{"compound": "gas-phase reaction PMe2(NiPr2) → PMe2 + NiPr2", "method": "PBE0-D3(BJ)", "P-N distance to the leaving ligand in the reactant [Å]": 1.692, "total Wiberg-Mayer bond order to the leaving ligand": 0.94, "relaxed force constant of the bond that breaks [N/m]": 413, "Bader charge on the leaving ligand in the reactant [e]": -0.71, "electronic dissociation energy to unrelaxed fragments [kJ/mol]": 305}
{"compound": "gas-phase reaction PH2(NCO) → PH2 + NCO", "method": "PBE0-D3(BJ)", "P-N distance to the leaving ligand in the reactant [Å]": 1.703, "total Wiberg-Mayer bond order to the leaving ligand": 0.87, "relaxed force constant of the bond that breaks [N/m]": 343, "Bader charge on the leaving ligand in the reactant [e]": -0.78, "electronic dissociation energy to unrelaxed fragments [kJ/mol]": 366}
{"compound": "gas-phase reaction PH2(NHMe) → PH2 + NHMe", "method": "PBE0-D3(BJ)", "P-N distance to the leaving ligand in the reactant [Å]": 1.695, "total Wiberg-Mayer bond order to the leaving ligand": 0.98, "relaxed force constant of the bond that breaks [N/m]": 368, "Bader charge on the leaving ligand in the reactant [e]": -0.68, "electronic dissociation energy to unrelaxed fragments [kJ/mol]": 318}
{"compound": "the gas-phase reaction P(NMe2) → P + NMe2", "method": "PBE0-D3(BJ)", "P-N distance to the leaving ligand in the reactant [Å]": 1.648, "total Wiberg-Mayer bond order to the leaving ligand": 1.40, "relaxed force constant of the bond that breaks [N/m]": 506, "Bader charge on the leaving ligand in the reactant [e]": -0.61, "electronic dissociation energy to unrelaxed fragments [kJ/mol]": 288}
{"compound": "the gas-phase reaction P(NMe2)3 → P(NMe2)2 + NMe2", "method": "PBE0-D3(BJ)", "P-N distance to the leaving ligand in the reactant [Å]": 1.734, "total Wiberg-Mayer bond order to the leaving ligand": 0.83, "relaxed force constant of the bond that breaks [N/m]": 336, "Bader charge on the leaving ligand in the reactant [e]": -0.68, "electronic dissociation energy to unrelaxed fragments [kJ/mol]": 320}
{"compound": "gas-phase reaction P(NCO)3 → P(NCO)2 + NCO", "method": "PBE0-D3(BJ)", "P-N distance to the leaving ligand in the reactant [Å]": 1.691, "total Wiberg-Mayer bond order to the leaving ligand": 0.84, "relaxed force constant of the bond that breaks [N/m]": 330, "Bader charge on the leaving ligand in the reactant [e]": -0.74, "electronic dissociation energy to unrelaxed fragments [kJ/mol]": 372}